DFT results

With LDA, we obtain for FeMn2Ni3 (P4mm) (remark: doubtful) a D(E) averaged from about 0.2 eV below to about 0.2 eV above EF of 1.479 states/eV per atom, a spin polarization P close to the Fermi level of -5.92 % and a largest single-site spin moment (m_max) of 1.613 μ_B.